Crystal; Symmetry; Theory; Near-Fermi-level density of states (DOS, window half-width ≈ 0.2 eV) [states/eV per atom]
Ag2Cu2PCl; P4mm; DFT-PBEsol; 0.146